Computed values

Cd3HgZn2Se6 in Cm | HSE06 | mean electron mass 0.10 electron masses
LiScI4 in P2/m | TASK (remark: doubtful) | mean electron mass 1.27 electron masses
KNa2AsS4 in I-42m | PBEsol | mean electron mass 0.72 electron masses
FrInTe2 in P63/mmc | r2SCAN | mean electron mass 0.31 electron masses
Au3VSSe3 in R3m | MN12-L (remark: doubtful: the gap is so narrow that the bands may be inverted) | mean electron mass 0.46 electron masses
In2SSe2 in I41md | optB86b-vdW | mean electron mass 0.21 electron masses
K3NbS4 in I-43m | AM05 | mean electron mass 1.06 electron masses
ScAgSeTe in R-3m | r2SCAN | mean electron mass 0.80 electron masses
La2Al2Se3S in Pm | PBEsol | mean electron mass 0.36 electron masses
KHCl2 in I4/mcm | PBEsol | mean electron mass 0.42 electron masses
BeZn4Se3Te2 in Imm2 | optB88-vdW+U | mean electron mass 0.13 electron masses
Mg3HgS3Se in Cm | AM05 | mean electron mass 0.19 electron masses
Mg2HgZnS4 in R3m | vdW-DF2 | mean electron mass 0.17 electron masses
LiMgHgP in F-43m | r2SCAN | mean electron mass 0.15 electron masses
ScInO3 in Pna21 | PBEsol | mean electron mass 0.37 electron masses
Ga3Al2Bi2Sb3 in C2 | r²SCAN+D4 | mean electron mass 0.02 electron masses
In2AlGaSe4 in P1 | PBEsol | mean electron mass 0.24 electron masses
SrSc2HfO6 in R3 | PBEsol | mean electron mass 1.39 electron masses
MgSc2SnN4 in I-42m | TASK | mean electron mass 0.40 electron masses
Mg2SnSiN4 in I-42m | LDA | mean electron mass 0.24 electron masses
GeIBr2 in C2/m | r²SCAN+D3(BJ) | mean electron mass 1.22 electron masses
LaYSc2Ge2O10 in C2 | LDA | mean electron mass 0.47 electron masses
Li2In2Se3Te in C2 | r2SCAN | mean electron mass 0.24 electron masses
CuMg2AlS4 in I-4 | r2SCAN | mean electron mass 0.27 electron masses